We ran r²SCAN on Er_Y in trigonal yttrium oxyfluoride and found that its d_min(Er–O), q = -1 is 2.23 Å, its Er off-site displacement, q = -1 is 0.07 Å, its d_min(Er–O), q = -2 is 2.22 Å and its Er off-site displacement, q = -2 is 0.13 Å.
We ran HSE on a substitutional Er impurity at the Pb site in macedonite (PbTiO3) and found that its d_min(Er–O), q = +1 is 2.32 Å, its Er off-site displacement, q = +1 is 0.15 Å, its d_min(Er–O), q = 0 is 2.31 Å and its Er off-site displacement, q = 0 is 0.18 Å.